Simulation summary

PBE0-D3(BJ)/SMD//B3LYP-D4 run on aqueous-phase hydrolysis of the Ga-P linkage by H₃O⁺ in the Ga(OH)₂(H₂O)-PH₂ cluster representing GaP, 4 further explicit waters, etchant at 1 mol/L, hydrolysis (remark: this method missed its lab check; the metal has fewer neighbors than in many solids, so may react far more easily than its film; the metal may hold too few waters; ωB97M-V's barriers on metals are below measured ones) finished: Gibbs energy of activation at 25 °C taken as the largest increase from the reactants or any preceding minimum = 57.0 kJ mol⁻¹, log10 of the per-bond transition state theory rate in s⁻¹ at 25 °C in 1 M etchant = 2.8
LDA run on a parallel bilayer of MoSe2 sliding from AbA BcB to AbA CaC stacking, sites lettered from the bottom, anions in capitals (remark: not checked against measurements) finished: energy per unit length of a shear soliton (FK model) = 1.048 eV/nm, tensile domain wall energy (Frenkel-Kontorova model) = 1.667 eV/nm, domain wall (DW) width (tensile type, Frenkel-Kontorova estimate) = 5.51 nm
r2SCAN run on amorphous oxide with a metal composition of In:Ga:Zn = 2:1:2, Ga atom (neighbours O at 1.89, 1.90, 1.92 and 2.10 Å; H at 1.71 Å; nearest metal In at 3.11 Å; 1.71 Å from the defect) at an O vacancy holding one H (charge +1; as H on metal; the missing O was bonded to 3 In and 1 Ga; nearest metals Ga at 1.9 Å, In at 2.2 Å, In at 2.4 Å, In at 2.5 Å and Ga at 3.4 Å) (remark: not checked against measurements; a learned potential made the glass; without the cell's charged background, about 0.2 eV higher per unit of positive charge; with the core hole its sign may differ) finished: Ga 1s binding energy shift without final-state effects, relative to the Ga average in the defect-free film = 0.56 eV, Ga 1s binding energy shift in the initial-state approximation, relative to the same atom without the defect = 0.44 eV
HSE06 on r2SCAN geometries run on low-density a-InGaZnO₄ (ρ = 4.75 g/cm³), In atom (neighbours O at 2.05, 2.06, 2.12, 2.19 and 2.32 Å; nearest metal Ga at 3.19 Å; 4.32 Å from the defect) at an O vacancy (charge +1; the missing O was bonded to 1 In and 2 Ga; nearest metals In at 1.8 Å, Ga at 1.8 Å, Ga at 2.8 Å, Ga at 3.2 Å and Zn at 3.6 Å) (remark: a learned potential made the glass; this form is never the stable one in HSE06) finished: l = 0 component of the spin population in the atom's PAW augmentation sphere = 0.003 electrons, on-site p spin magnetisation within the PAW radius = 0.002 electrons, d-projected spin population within the atomic PAW sphere = 0.001 electrons